DFT results

Q: What does PBE0-D3(BJ)//ωB97X-D3(BJ) give for gaseous AlCl2(NiPr2) (name: dichloro(diisopropylamido)aluminium) (remark: not checked against measurements)?
A: The first adiabatic ionization energy is 7.64 eV, the adiabatic electron affinity (EA_a) is 0.78 eV and the anion vertical detachment energy is 1.95 eV.

Q: What does ωB97M-V//ωB97X-D3(BJ) give for gaseous Pd(OAc) (name: (acetato)palladium) (remark: not checked against measurements)?
A: The first adiabatic ionization energy is 8.62 eV, the adiabatic electron affinity (rearranged anion) is 1.35 eV and the vertical detachment energy of the rearranged anion is 2.33 eV.

Task: estimate the PBE0-D3(BJ)//ωB97X-D3(BJ) result for gaseous Mo(CO)4(N2) (name: tetracarbonyl(dinitrogen)molybdenum) (remark: not checked against measurements).
Answer: first adiabatic ionization energy 8.11 eV, E(neutral) − E(anion) with both at the neutral equilibrium geometry 1.62 eV, adiabatic electron affinity (EA_a) 1.84 eV and anion vertical detachment energy 2.00 eV

Q: What does PBE0-D3(BJ)//ωB97X-D3(BJ) give for gaseous Al(CF3)3 (name: tris(trifluoromethyl)aluminium) (remark: not checked against measurements)?
A: The first adiabatic ionization energy (cation fragmented but still loosely held together) is 8.18 eV, the E(neutral) − E(anion) with both at the neutral equilibrium geometry is 1.47 eV, the adiabatic electron affinity (EA_a) is 2.35 eV and the anion vertical detachment energy is 3.41 eV.

Task: estimate the r2SCAN-D4//ωB97X-D3(BJ) result for gaseous cyclopentanone.
Answer: first adiabatic ionization energy 8.83 eV

Q: What does ωB97M-V//ωB97X-D3(BJ) give for gaseous InCl2(NCMe) (name: (acetonitrile)dichloroindium) (remark: not checked against measurements)?
A: The first adiabatic ionization energy is 6.63 eV.

Q: What does B2GP-PLYP-D3(BJ)//ωB97X-D3(BJ) give for gaseous ZrCl(OH)3 (name: chlorotrihydroxozirconium) (remark: not checked against measurements; a structure keeps a stray imaginary mode)?
A: The first adiabatic ionization energy is 10.48 eV.

Q: What does ωB97M-V//ωB97X-D3(BJ) give for gaseous NiOI (name: iodooxonickel) (remark: not checked against measurements; spin-contaminated; lacks the spin-orbit correction)?
A: The IE_ad (rearranged cation structure) is 9.34 eV.